Calculations on tetragonal Pd-Al compound PdAl$_2$ [I4/mmm, #139] with r²SCAN yield a product of resistivity and electron mean free path along the least favourable axis of 33.2 ×10⁻¹⁶ Ω m². With r²SCAN, we obtain for orthorhombic Ba-Au-Zn compound BaAuZn$_2$ [Cmcm, #63] a product of resistivity and electron mean free path along the least favourable axis of 32.7 ×10⁻¹⁶ Ω m². Calculations on La5Pd6 [Cmmm] with r²SCAN yield a product of resistivity and electron mean free path along the least favourable axis of 24.8 ×10⁻¹⁶ Ω m². Calculations on orthorhombic La$_2$Fe$_5$C$_4$ (lanthanum iron carbide) [Fmmm, #69] with r²SCAN yield a product of resistivity and electron mean free path along the least favourable axis of 20.3 ×10⁻¹⁶ Ω m² and a spin polarization of the current of 2 %. Calculations on Mg2Nb2Ir3 [R-3m] with r²SCAN yield a product of resistivity and electron mean free path along the least favourable axis of 24.3 ×10⁻¹⁶ Ω m². With r²SCAN, we obtain for tetragonal Sc-Cu-Al compound ScCu$_2$Al$_2$ [I4/mmm, #139] a product of resistivity and electron mean free path along the least favourable axis of 10.9 ×10⁻¹⁶ Ω m². With r²SCAN, we obtain for Au5Zn3 [P4/mmm] a product of resistivity and electron mean free path along the least favourable axis of 14.1 ×10⁻¹⁶ Ω m². Calculations on tetragonal Co-Pd-Pt compound Co$_2$PdPt$_3$ [P4/mmm, #123] with r²SCAN yield a product of resistivity and electron mean free path along the least favourable axis of 13.6 ×10⁻¹⁶ Ω m² and a spin polarization of the current of 28 %. Calculations on monoclinic Ba$_4$LaPt$_3$O$_{12}$ (barium lanthanum platinum oxide) [C2/m, #12] with r²SCAN yield a product of resistivity and electron mean free path along the least favourable axis of 193 ×10⁻¹⁶ Ω m² and a spin polarization of the current of -89 %. With r²SCAN, we obtain for Au2Ge2Bi [I4/mmm] a product of resistivity and electron mean free path along the least favourable axis of 24.1 ×10⁻¹⁶ Ω m². With r²SCAN, we obtain for hexagonal Ba-La-Sn compound BaLa$_5$Sn$_3$ [P6$_3$/mcm, #193] a product of resistivity and electron mean free path along the least favourable axis of 57.7 ×10⁻¹⁶ Ω m² and a spin polarization of the current of 2 %. Calculations on Co6ZnIn5 [Cmmm] with r²SCAN yield a product of resistivity and electron mean free path along the least favourable axis of 32.5 ×10⁻¹⁶ Ω m².